DFT results

At the r2SCAN meta-GGA level, KSmS2 in R-3m shows an electronic permittivity by r2SCAN of 4.53.
At the r2SCAN meta-GGA level, the (211) face of Gd₂RhIr in Fm3̄m, No. 225 shows a surface energy of 1.4 J/m2.
At the HSE06 hybrid DFT level, YMoN₂ in P1̄, No. 2 shows a calculated least direct gap of 1.03 eV and a calculated band gap with spin-orbit coupling of 0.95 eV.
According to TASK, BeSiP₂ in I4̄2d, No. 122 has a calculated excess of the least direct gap over the band gap in TASK of 0.00 eV.
At the r2SCAN, with independent particles level, gersdorffite (nickel sulfarsenide) in P2₁3, No. 198 shows a film's extinction coefficient k at 248 nm of 1.91 and a film's refractive index n at 248 nm of 1.95.
According to HSE06 hybrid DFT, Cu₂BeGeTe₄ in I4̄, No. 82 (temperature: 300) has a lattice thermal conductivity in its best direction at 300 K by the Boltzmann equation in HSE06 of 9.82 W/(m K), a mean lattice thermal conductivity with one isotope of each element at 300 K by the Boltzmann equation in HSE06 of 10.03 W/(m K), a share of the heat-carrying phonons' scattering that is by four-phonon collisions at 300 K by the Boltzmann equation in HSE06 of 13.6 %, a free path beyond which half of the heat is carried at 300 K by the Boltzmann equation in HSE06 of 151.5 nm, a lattice thermal conductivity along a at 300 K by the Boltzmann equation in HSE06 of 9.78 W/(m K) and a lattice thermal conductivity along b at 300 K by the Boltzmann equation in HSE06 of 9.78 W/(m K).
According to r2SCAN meta-GGA, the (331) face of half-Heusler titanium nickel tin (non-spin-polarized) (remark: may be polar) has a surface energy of 2.1 J/m2.
According to r2SCAN meta-GGA, Ca₂MnN₃ in Cmce, No. 64 has a magnetic moment of 0.0 μB/atom.
At the HSE06 hybrid DFT level, Zn₂AlO₂N in Cmc2₁, No. 36 shows a calculated least direct gap of 3.28 eV, a density of 4.97 g/cm³ and an energy above competing phases of 29 meV/atom.
At the HSE06 with spin-orbit coupling where it matters, at 300 K level, orthorhombic barium digermanide shows a density-of-states mass of the electrons in HSE06 of 0.83 mₑ.
At the Boltzmann equation in the hybrid HSE06 level, LaSiTe3 in P21/c shows a share of the lattice thermal conductivity that is tunnelling between modes at 300 K by the Boltzmann equation in HSE06 of 16.74 %, a ratio of the best direction's lattice thermal conductivity to the worst's at 300 K by the Boltzmann equation in HSE06 of 1.41, a lattice thermal conductivity in its worst direction at 300 K by the Boltzmann equation in HSE06 of 0.71 W/(m K), a mean width of the phonons, as a share of their frequency, at 300 K by the Boltzmann equation in HSE06 of 1.96 % and a mean lattice thermal conductivity in HSE06 at 300 K of 0.857 W/(m K).
According to r2SCAN meta-GGA, LaAgMg2F8 in I4/mmm has a formation energy of -3.4 eV/atom.
According to HSE06 hybrid DFT, calcium ferrite-type strontium indate (temperature: 300) has a lattice thermal conductivity in its best direction at 300 K by the Boltzmann equation in HSE06 of 9.59 W/(m K), a mean lattice thermal conductivity with one isotope of each element at 300 K by the Boltzmann equation in HSE06 of 6.43 W/(m K), a share of the heat-carrying phonons' scattering that is by four-phonon collisions at 300 K by the Boltzmann equation in HSE06 of 4.6 %, a free path beyond which half of the heat is carried at 300 K by the Boltzmann equation in HSE06 of 30.8 nm, a lattice thermal conductivity along a at 300 K by the Boltzmann equation in HSE06 of 5.06 W/(m K) and a lattice thermal conductivity along b at 300 K by the Boltzmann equation in HSE06 of 9.59 W/(m K).
At the r2SCAN+rVV10 level, MgHfN₂ in I4₁/amd, No. 141 shows a magnetic moment of 0.0 μB/atom.
At the r2SCAN meta-GGA level, La₂Sc₂O in P3̄m1, No. 164 shows a bulk modulus of 45 GPa.
According to r2SCAN meta-GGA, the (111) surface of ZrTiW4 in F-43m has a surface energy of 3.2 J/m2.
According to AMSET without the carriers' screening of phonons (r2SCAN's bands fitted to HSE06's, with spin-orbit coupling), In4Se3S in P63mc has a share of polar phonons in the pure crystal's scattering of electrons at 300 K of 97 %, a ratio of the best axis's peak power factor with electrons at 300 K by AMSET to the worst axis's at that doping of 1.2, a peak power factor with electrons at 300 K by AMSET along the best axis of 4.2 μW/(cm K²), a conductivity with 10¹⁹ electrons per cm³ at 300 K by AMSET of 345 S/cm and a mobility with 10¹⁹ electrons per cm³ at 300 K by AMSET of 215 cm²/(V s).
At the r2SCAN+rVV10 level, the (110) face of Sc₃AsTe₃ in Pm3̄m, No. 221 shows a surface energy of 0.6 J/m2.
According to r2SCAN meta-GGA, TiV₃Ga₂C₂ in P3m1, No. 156 has a formation energy of -0.7 eV/atom.
According to HSE06 hybrid DFT, ScIn₃S₆ in R3, No. 146 has a scattering efficiency of the strongest Raman line above 50 cm⁻¹ in HSE06 of 388.7 10⁻⁹ per cm and steradian, a scattering efficiency of all the Raman lines above 50 cm⁻¹, longitudinal ones aside, in HSE06 of 2025.4 10⁻⁹ per cm and steradian, a share of the strongest Raman line in the spectrum's area, in HSE06 of 19 % and a highest vibration at Γ, without the longitudinal shift, in HSE06 of 340 cm⁻¹.
At the r2SCAN meta-GGA level, the (123̄2) face of Au₆Zn₈Sn in R3̄, No. 148 shows a surface energy of 0.8 J/m2.
According to r2SCAN, from the Fermi surface, NiAs-type scandium monotelluride has a mean plasma frequency of 3.09 eV.
At the r2SCAN+rVV10 level, bixbyite-type Zr₂ON₂ in Ibca, No. 73 shows a magnetic moment of 0.0 μB/atom.
According to r2SCAN meta-GGA, BaCu4As3 in P4/mmm has a formation energy of -0.4 eV/atom.
According to phonons alone in r2SCAN, at 300 K, Ti₃SiO in Cmcm, No. 63 has a mean free path of electrons at 300 K in r2SCAN, with any correction for spin-orbit coupling of 7.1 nm and a phonon-limited resistivity at 300 K of 30.09 μΩ cm.
According to r2SCAN meta-GGA, Ti₅NbC₅ in C2/m, No. 12 has a magnetic moment of 0.0 μB/atom.
According to r2SCAN meta-GGA, the (211) surface of La3In5O12 in Ia-3d (remark: may be polar) has a surface energy of 1.3 J/m2.
At the r2SCAN meta-GGA level, Ca₃Ge₃V₂O₁₂ in Ia3̄d, No. 230 (remark: the magnetic order is undecided) shows a largest atomic moment of 1.54 μB, a magnetisation of 0.00 T and a lead of parallel spins over the best other order of -1 meV per magnetic atom.
At the r2SCAN meta-GGA level, Hf₅ZrN₅ in C2/m, No. 12 shows a phonon-limited resistivity at 300 K along the best direction in r2SCAN of 29.72 μΩ cm.
At the r2SCAN meta-GGA level, the (130) face of Ti₄BN₂ in Cmcm, No. 63 shows a work function of 3.8 eV.
At the an optimally tuned hybrid (PBE-based, with a spin-orbit correction) level, orthorhombic calcium zirconium oxide in Pnma, No. 62 shows a calculated excess of the least direct gap over the band gap, by the optimally tuned hybrid of 0.00 eV.
According to HSE06+D3, ZnBeS₂ in R3m, No. 160 has a static dielectric constant of 8.